Calculated properties

[PBEsol ΔSCF on r²SCAN+rVV10 geometries] ZrO₂(1̄11) (monoclinic, clean surface), surface Zr atom (bonded to 6 O, and to O of the adsorbate; 1.4 Å below the adsorbate-free surface's top heavy atom; one of 2 alike) beside reacted EtCOOH (split into C3H5O2 (on Zr) and H (on O)), adsorbate coverage of 0.75 per nm² (remark: its lab check passed, but had no case like this; other products may be lower; less sure for a transition metal in a compound): core-level Zr 3d5/2 binding-energy shift (relative to the substrate's own line) = -0.04 eV